Simulation summary

## Zr5Ga3O in P6_3/mcm, Sn replacing Zr (17-fold site), sublattice concentration 1/20
PBEsol results
electronic density of states near the Fermi level (within about 0.4 eV): 0.599 states/eV per atom

## LaRh6Si3Sb in P-6m2
r2SCAN results
electronic density of states near the Fermi level (within about 0.4 eV): 0.395 states/eV per atom